Crystal & Symmetry & Case & Method & Remark & Formation energy [eV/atom] \\
\hline
Y2Bi2NCl & P3m1, No. 156 & - & optB88-vdW & doubtful: it includes the strain energy of another functional's geometry & -1.04 \\
TaSnPt2Te8 & P2/m, No. 10 & - & r2SCAN+D3(BJ) & - & -0.27 \\
CdCO & I2_12_12_1, No. 24 & - & PBEsol & - & 0.28 \\
CoPtCu & P3m1, No. 156 & - & PBE & doubtful: it includes the strain energy of another functional's geometry & 0.05 \\
BaTi2HfO6 & P4/mmm, No. 123 & - & revPBE & doubtful: it includes the strain energy of another functional's geometry & -2.52 \\
Fe2SSe & P4mm, No. 99 & - & PBE+D3(BJ) & doubtful & -0.43 \\
Ga2TeSe & R3m, No. 160 & - & LDA & - & -0.42 \\
Li2PbPAs & P4mm, No. 99 & - & PBEsol & - & -0.09 \\
Hf2ZrCN2 & C2/m & C2/m order & RPBE & doubtful: it includes the strain energy of another functional's geometry & -1.51 \\
InAl2BN4 & Amm2, No. 38 & - & PBEsol+D3(BJ) & doubtful: it includes the strain energy of another functional's geometry & -0.12 \\
Ag2Ga2SSe3 & P3m1, No. 156 & - & optB88-vdW & doubtful: it includes the strain energy of another functional's geometry & -0.07 \\
Ta3Nb4C7 & C2/m, No. 12 & - & PBE & - & -0.67 \\
TiSi2O6 & C2/c, No. 15 & - & PBE & - & -2.86 \\
V3NiP4O16 & Pm, No. 6 & - & PBE+U & - & -2.54 \\
Li3AuBr4 & I4/mmm, No. 139 & - & PBE & - & -1.17 \\
Sn3PO4F3 & R3, No. 146 & - & vdW-DF-cx & - & -2.14 \\